Q: What does DFT-PBE give for Hf2GeSiO8 [Cmm2]?
A: The ρ_calc is 7.546 g/cc, the nearest-neighbor distance averaged over all atoms is 1.887 Å, the lattice parameter a is 6.488 Å, the length of lattice vector b is 6.532 Å, the unit cell dimension c is 6.082 Å and the ⟨dNN⟩ (Ge site, 6-fold coordination) is 1.949 Å.